Calculated properties

With RPBE//r2SCAN+rVV10, we obtain for a neutral Al atom on Ge's site in clean Ge(001)-(2×1) under −3.0% biaxial strain (surface supercell of 1.20 nm²) (remark: r2SCAN+rVV10 missed its lab check) a segregation energy from layer 9 to layer 6, negative if favorable of -0.02 eV.

With rev-vdW-DF2, we obtain for the reaction HI* → H* + I* on Rh(111) precovered with 1.9 (MeCp) per nm² (A = 1.57 nm²) (remark: this method missed its lab check on clean surfaces' barriers; a bond is so stretched that an adsorbate may be little more than its pieces; includes a transfer of charge that depends on the cell, and is probably overstated; the saddle is mainly another motion than the bond's breaking) a transition-state energy relative to the adsorbed reactant of 0.10 eV.

Calculations on interstitial H in amorphous Al-Sn-Zn-O with an Al:Sn:Zn atomic ratio of 1:2:4 (averaged over sites) with HSE06 (relaxed in HSE06) (remark: a learned potential made the glass; probably too shallow; leaves out levels buried in the valence band, so may be too shallow) yield an E$_{KS}$ − E$_{CBM}$ for the occupied H level, q = -1 of -2.33 eV.

With PBE0-D3(BJ)//ωB97X-D3(BJ), we obtain for the pre-reactive complex for the protonolysis reaction WBr5 + HCOOH → W(HCOO)Br4 + HBr in the gas phase (S = 1/2) (remark: not checked against measurements; strong spin-orbit coupling is left out) a H$_{rel}$ (298 K, separated reactants as zero) of -72.6 kJ/mol.

With HSE06-D3(BJ)//r2SCAN+rVV10, we obtain for the reaction SiH3Cl(g) → SiH3* + Cl* (dissociative adsorption; SiH3 goes to the Ge atom and Cl to the Sn atom) at the two atoms of one dimer (bare Ge and bare Sn) on otherwise hydrogen-terminated Ge(001) 2x1 surface (surface supercell of 2.56 nm²) (remark: r2SCAN+rVV10 missed its lab check on barriers; a lower path may exist) an activation barrier relative to the adsorbed state of 0.73 eV, an energy of the transition state above the separated reactants of 0.10 eV, a reverse barrier height E$_{b}$,rev of 1.70 eV and a maximum uphill energy along the reaction pathway, from any state to any later one of 0.73 eV.

With HSE06 on r2SCAN+rVV10 geometries, we obtain for orthorhombic antipolar ZrO$_{2}$ (space group No. 61, Pbca) containing terbium on 6.25% of its cation sites and charge-balancing oxygen vacancies on 1.56% of its O sites (cell and ions relaxed to zero stress, single Zr$_{30}$Tb$_{2}$O$_{63}$ SQS cell) (remark: not checked against measurements; 4f levels left out) a highest occupied state relative to that of the ferroelectric Pca2_1 phase (anion alignment) of -0.11 eV and a lowest unoccupied level relative to that of the polar Pca21 phase, aligned at the anions of -0.22 eV.

With PBE0-D3(BJ)//ωB97X-D3(BJ), we obtain for the reactant complex of the gas-phase protolysis SiH(N(CH3)2)3 + HCl → SiCl(N(CH3)2)3 + H2 (total electron spin 0) (remark: not checked against measurements) a H$_{rel}$ (298 K, separated reactants as zero) of -42.9 kJ/mol.

Calculations on O_i near the interfaces of the HfO$_{2}$/SiO$_{2}$/Si(001) stack (0.9 Å into the amorphous HfO2 from interface 2, the first interface of SiO2 with HfO2, bonded to 1 Hf + 1 O + 1 Si at charge 0, bonded to 1 Hf + 2 Si at charge -2, Fermi level at the VBM of Si, against O2 molecules) with DFT (r2SCAN) (remark: one site in one model; includes a wider rearrangement of the stack; the defect moves or rebonds away from this site; not converged with the cell's size; its depth differs with its charge; not checked against measurements) yield a defect formation energy E$_{f}$ for q = -2 of -1.84 eV.

Calculations on O on N's site next to O on N's site in wurtzite AlN [P63mc] (charge +1, spin 1/2, about Cs symmetry, nucleus: N with 4 Al at 1.88 to 1.89 Å, 1.88 Å from the atom with the most spin) with r2SCAN on HSE06 geometries (remark: this charge is never the stable one) yield a quadrupolar coupling constant C$_{Q}$ for nitrogen-14 of -0.39 MHz and a net spin within the atom's Voronoi cell of 0.051 electrons.

With binary-encounter-Bethe (BEB) theory on G0W0 levels//ωB97X-D3(BJ), we obtain for gaseous In(vinyl) (name: vinylindium) (remark: not checked against measurements) an E(σ$_{max}$) for electron-impact ionization of 68 eV.

Calculations on the C(CH$_{2}$CH$_{3}$)CH$_{2}$CH$_{2}$CHCH ring adsorbed on Al/Ru-terminated RuAl(110) with r2SCAN+rVV10//rev-vdW-DF2 (remark: the same calculation in rev-vdW-DF2 missed its lab check; the slab's lower magnetic state isn't used) yield a reaction energy of formation from gaseous CH$_{4}$ and gaseous H$_{2}$ of 5.29 eV.

With ωB97M-V//ωB97X-D3(BJ), we obtain for the gas-phase dissociation GaMe2(hmds)⁺ → GaMe(hmds)⁺ + CH3 (hmds: bis(trimethylsilyl)amido) (remark: not checked against measurements) an energy change on dissociation at 0 K of 1.02 eV.